Calculated properties

At the r2SCAN ΔSCF on r2SCAN+rVV10 geometries level, a surface Al atom (bonded to 4 O and F; 6.3 Å below the adsorbate-free surface's top heavy atom) beside reacted AlMe3 (split into C2H6Al (on F) and CH3 (on Al)) on amorphous Al2O3 with 7.2 F atoms/nm² (at a coverage of 0.90/nm²) (remark: its lab check passed, but had no case like this; one small patch, and a learned potential made the glass; the surface is metastable, as it has a lower form; other products may be lower) shows an Al 2p3/2 binding energy shift relative to the substrate peak of -0.43 eV, an initial-state contribution to the Al 2p3/2 core-level shift relative to the substrate peak of -0.40 eV and a final-state contribution to the Al 2p3/2 core-level shift relative to the substrate peak of -0.03 eV.